Computed values

hydroxylated (0001) face of hexagonal-phase La₂O₃ in a rearranged configuration with OH, after exchanging 0.8 OH per square nanometer for bromine, reaction OH(surface) + HBr(g) → Br(surface) + H2O(g), A = 1.20 nm² per surface cell | rev-vdW-DF2//r2SCAN+rVV10 (remark: not checked against measurements) | average reaction energy from zero to this coverage -1.48 eV
reaction Al(CH3CH(CH2)CH3)3(g) + Rh(CH2CHCH2)(CO)2(g) → RhAl(s) + 3 CH3C(CH2)CH3(g) + 1/2 CH3CHCH2(g) + 1/2 CH2CCH2(g) + 2 CO(g) + 3/2 H2(g) | r2SCAN+rVV10//rev-vdW-DF2 (remark: this method missed its lab check, putting depositions too far uphill) | electronic energy change of the reaction, ΔE 1.74 eV | ΔrG at 200 °C, pi = 1 bar for every gas -2.59 eV | ΔrG at 300 °C, pi = 1 bar for every gas -3.38 eV | ΔrG at 400 °C, pi = 1 bar for every gas -4.16 eV
the Σ67 (972)[-111] symmetric tilt grain boundary in fcc Rh | RPBE (remark: the same calculation in r2SCAN missed its lab check) | GB energy 1.401 J/m²
the Si-terminated fluorite NiSi2(111) / 4 atomic planes of hcp Ru(0001) / Si-terminated fluorite NiSi2(111) junction, listed from the bottom up, matched at 7:13:7 surface cells, strained by up to 2.2%, each crystal's close-packed rows turned from the last one's by 5° then 5°, the two leads aligned | PBEsol + Landauer transport (remark: the same calculation in r2SCAN missed its lab check on sharp joins of pure metals; an idealized interface) | areal resistance 3.53 fΩ m² | average electron reflection coefficient 69.3 % | Landauer conductance per unit cross-sectional area 0.1964 ×10¹⁵ S/m²
isolated neutral F–Cr atom pair, lowest state found, head-on (180° c.m. scattering), c.m. energies | scalar-relativistic PBE0 (remark: not checked against measurements) | apsis of the collision at 1 eV 1.326 Å | apsis of the collision at 3 eV 1.280 Å | apsis of the collision at 10 eV 1.169 Å | apsis of the collision at 30 eV 0.992 Å | apsis of the collision at 100 eV 0.754 Å | apsis of the collision at 300 eV 0.565 Å
hydroxylated monoclinic HfO₂(1̄11) with 2.3 terminal OH, 2.3 bridging OH and 2.3 H₂O per nm², etch step HBr(g) → Br (on 1 Hf) + H (on 1 O) (HBr splitting its H-Br bond, starting over Hf and O), A = 1.31 nm² per surface cell | r2SCAN+rVV10 (remark: not checked against measurements; no saddle was found) | ETS − EIS 0.00 eV
trigonal Te (space group P3₁21), Si in an interstitial position (Siᵢ), under the most favourable growth conditions for the dopant, Δμ_Si = -0.24 eV relative to the elemental phase | r2SCAN+rVV10 with HSE06 band edges (remark: an unsure finite-size correction; a lower state may be missing; the defect may not keep this charge in a larger cell; not checked against measurements) | E_form at the VBM (q = -1) 2.99 eV
Ta₂N (space group P3̄1m), Cu diffusing by the vacancy mechanism, substitutional on the Ta site, paired with a Ta vacancy, chemical potentials limited by the elemental phases or spontaneous vacancy formation, competing compounds neglected | PBEsol on r2SCAN geometries (remark: the same calculation in r2SCAN missed its lab check; diffusion in real samples may be far faster) | Q with thermal equilibrium vacancies (Ta-rich limit) 5.92 eV | Q with thermal equilibrium vacancies (N-rich limit) 4.33 eV
wurtzite GaN (space group P6₃mc), S–H defect pair (S_N–Hᵢ), charge 0, Cs symmetry, local vibrational mode: the highest of 3, mainly a stretch of Ga-H | r2SCAN meta-GGA | Δω_harm (H→D at the defect) -540.0 1/cm | ν(H)/ν(D) (harmonic, H → D at the defect) 1.402
gas-phase dissociation Ir(acac)(C4H6) → Ir(acac) + 1,3-C4H6, acac: acetylacetonato, ligand: butadiene | ωB97M-V//ωB97X-D3(BJ) (remark: not checked against measurements) | BDE at 0 K 4.10 eV
Al atom dissolved interstitially in amorphous MgSiO₃, EF = (E_VBM + E_CBM)/2 | r2SCAN meta-GGA (remark: not checked against measurements; a learned potential made the glass) | energetically favoured charge state 3 e
pristine W(110), tetrakis(ethylmethylamido)hafnium adsorbed on a full inhibitor layer of butanal (bound by butanal → C4H7O* + ½ H2; 4.0 per nm²), in-plane cell area 1.48 nm², pressure of the gas 10 Pa | transition-state theory on r2SCAN+rVV10 (remark: not checked against measurements; with estimated vibrations) | log10 of the equilibrium fractional coverage by the intact molecule at 250 °C, ignoring reactions -10.3
dissociation of adsorbed Al(C₂H₅)(CH₃) into adsorbed Al(CH₃) and C₂H₅ on the Al-terminated Al₃Ta(110) surface | harmonic transition-state theory on optB88-vdW//rev-vdW-DF2 (remark: the same calculation in rev-vdW-DF2 missed its lab check on barriers) | log10(k1/s⁻¹), forward step, T = 200 °C 11.1 | log10(k1/s⁻¹), forward step, T = 300 °C 11.6 | log10(k1/s⁻¹), forward step, T = 400 °C 11.7 | log10 kb (s⁻¹ per site, unit coverages) at 300 °C 13.1
a-Si₃N₄ with 4.3 NH₂/nm² and 4.3 NH/nm², reaction [C2H3O2]* + Ru(EtCp)2 → EtCp* + [C2H3O2]Ru(EtCp) (Ru(EtCp)2 = bis(ethylcyclopentadienyl)ruthenium) at a full inhibitor layer of acetic acid (bound by AcOH + NH2* → C2H3O2* + NH3; 4.3 per nm²), less one molecule per cell,, in-plane cell area 1.16 nm², pressure of the gas 10 Pa | transition-state theory on HSE06-D3(BJ)//r2SCAN+rVV10 (remark: not checked against measurements; from a constrained structure, not a true saddle; its edge-sharing tetrahedra may be unusually reactive; one patch of a glass that a learned potential made; the slab has a lower form; with estimated vibrations) | base-10 logarithm of the unimolecular rate constant from the adsorbed state in s⁻¹ at 250 °C -39.4
the aqueous cleavage of the Si-O bond of SiF3-OSi(OH)3 (a cluster model of SiO2) by water (helped by H2PO4⁻), 3 further explicit waters, etchant at 1 mol/L, a second alternative to the lowest path found, associative path | LC-ωPBE-D3(BJ)/SMD//B3LYP-D4 (remark: this method missed its lab check; the vibrations don't confirm a saddle) | free energy of activation ΔG_act (25 °C, max. rise from reactants or any prior minimum) 55.9 kJ/mol
the gas-phase reaction InCl3 + HF → InFCl2 + HCl | r2SCAN-D4//ωB97M-V (remark: not checked against measurements; the saddle lies below the separated products; the barrier from the reactants' complex may be much higher) | one-step activation enthalpy at 298 K relative to the separated reactants -9.0 kJ/mol
Ge–O bond cleavage in Ge(OH)₃-OSi(OH)₃ (a cluster model of SiGe oxide) by HF and H₃O⁺ in aqueous solution, 3 extra explicit H2O, [preassociated etchant] = 1 M, associative mechanism | ωB97M-V/SMD//B3LYP-D4 (remark: this method missed its lab check) | relative Gibbs energy of the post-reaction complex (25 °C, separated reactants as zero) 18.3 kJ/mol
gaseous AlCl2(OSiH3), name: dichloro(siloxo)aluminium | binary-encounter-Bethe (BEB) theory on Hartree-Fock orbitals with an ωB97M-V threshold (remark: not checked against measurements) | electron-impact ionization rate constant (Maxwellian EEDF, Te = 2 eV) 1.6e-16 m³/s | electron-impact ionization rate constant (Maxwellian EEDF, Te = 3 eV) 1.8e-15 m³/s | electron-impact ionization rate constant (Maxwellian EEDF, Te = 5 eV) 1.5e-14 m³/s | electron-impact ionization rate constant (Maxwellian EEDF, Te = 10 eV) 8.8e-14 m³/s
isolated neutral Mg–I atom pair, energies in the center-of-mass system, classical scattering by the repulsive branch of the lowest state identified | scalar-relativistic CCSD(T) (remark: not checked against measurements) | momentum-transfer cross section at 100 eV 3.99 Å² | momentum-transfer cross section at 300 eV 2.33 Å² | momentum-transfer cross section at 1000 eV 1.18 Å² | momentum-transfer cross section at 3000 eV 0.551 Å²
wurtzite GaN alloyed with Zn and Nb at 16.7% and 8.33% of the cation sites, respectively, unstressed, disorder represented by a single Ga₃₆Zn₈Nb₄N₄₈ quasirandom cell | r2SCAN meta-GGA (remark: not checked against measurements) | a-axis lattice constant 3.222 Å | unit-cell dimension along the c axis 5.215 Å
CuAu-I ordered InGaAs2 (space group P-4m2), Nb on Ga's site, net spin 1 μB at charge +1 and 2 μB at charge 0 | DD-r2SCAN (remark: such values missed their lab check) | emission linewidth at 0 K for hole capture by the 0 charge state 0.12 eV
heavily tungsten-doped β-Ga₂O₃ (C2/m) with dopants occupying 4.17% of the gallium sites (1.6×10²¹ atoms/cm³), r2SCAN cell dimensions of the dopant-free crystal, periodic neutral dopants on 6-coordinate sites with O ligands, local point group m, spin-orbit effects excluded | r2SCAN meta-GGA (remark: the same calculation in HSE06 missed its lab check; dopant states pin the Fermi level, so the carrier count is an estimate) | EF − E_VBM 3.521 eV | increase in the optical gap ΔEg,opt 0.551 eV
Al_Hf substitutional defect in the TiN(001)/m-HfO₂(010)/TiN(001) heterostructure with 7.5 O/nm² in excess, interface 1, m-HfO₂ side, 3.4 Å from the electrode's surface plane, site bonded to 7 O, 9.4×10¹³ /cm² | r2SCAN meta-GGA (remark: one site in one model; the defect moves or rebonds away from this site) | Bader electron transfer from the defect to the electrode -0.32 | minimum bond length at the Al atom (Al–O bond) 1.82 Å | aluminum Bader charge 2.59 e
amorphous SiO2 with 4.1 Si-CH3 per nm², N atom (in a molecule with no bond to the surface; bonded to 2 C) of intact adsorbed 1,2,4-triazole, coverage 0.69 per nm² | HSE06 ΔSCF on r2SCAN+rVV10 geometries (remark: not checked against measurements; one small patch, and a learned potential made the glass) | core-level N 1s binding-energy shift (relative to N bonded to 2 C in gaseous triazole) -1.59 eV